Computed values

1. LaCaSe<sub>2</sub> (I4<sub>1</sub>/amd, No. 141), neutral La-on-Ca antisite defect (La<sub>Ca</sub>), relative to the pure elements, supercell of 32 atoms: SG4 (remark: doubtful: it includes the strain energy of another functional's geometry) formation energy -0.28 eV
2. Ag2Cu5 (I4/mmm), (100) surface, 4.1 Å film: PBEsol work function 4.36 eV
3. NpH<sub>3</sub> (P-3m1, No. 164): PBEsol density of states within about 0.4 eV of the Fermi level 1.084 states/eV per atom, largest spin moment on one atom 2.737 μB
4. YTi2Co3 (P4/mmm): r2SCAN formation energy -0.20 eV/atom